When a Ga atom (bonded to 4 O; 3.07 Å from the defect) at an O vacancy holding two H (charge 0; as two H on metals; the missing O was bonded to 4 Ga; nearest metals Ga at 1.6 Å, Ga at 2.1 Å, Ga at 2.3 Å, Ga at 2.3 Å and Ga at 3.2 Å) in amorphous In-Ga-O with In:Ga = 1:2 is calculated with HSE06 on r2SCAN geometries (remark: such values missed their lab check; a learned potential made the glass), the NQCC C_Q for Ga-71 is -18.7 MHz.
When a Ga atom (bonded to 4 O; 3.96 Å from the defect) at an O vacancy holding one H (charge -1; as H on metal; the missing O was bonded to 1 In and 3 Zn; nearest metals Zn at 1.7 Å, Zn at 1.9 Å, Zn at 2.6 Å, In at 3.1 Å and Ga at 3.3 Å) in amorphous form of InGaZnO4 is calculated with r2SCAN (remark: such values missed their lab check; a learned potential made the glass; metals trap two of the electrons, and in HSE06 such forms are almost never as stable as charge +1), the NQCC C_Q for Ga-71 is -19.6 MHz and the electric field gradient asymmetry parameter is 0.87.
We ran LAK on r2SCAN geometries on a Ga atom (bonded to 3 O and 1 H; to 4 O without the defect; 1.74 Å from the defect) at an O vacancy holding two H (charge +2; as one H on metal and a hydroxyl; the missing O was bonded to 2 Ga and 1 Zn; nearest metals Ga at 1.9 Å, Ga at 2.0 Å, Zn at 2.9 Å, Ga at 3.3 Å and Ga at 3.3 Å) in amorphous phase of In-Ga-Zn-O with 1:3:2 cation stoichiometry (remark: such values missed their lab check; a learned potential made the glass) and found that its NQCC C_Q for Ga-71 is 25.2 MHz.
We ran r2SCAN on a Ga atom (bonded to 4 O at 1.82 to 1.86 Å) in amorphous phase of In-Ga-Zn-O with 1:1:2 cation stoichiometry (sample 1, generated by quenching, no defect introduced) (remark: such values missed their lab check; a learned potential made the glass) and found that its NQCC C_Q for Ga-71 is 11.4 MHz and its electric field gradient asymmetry parameter is 0.56.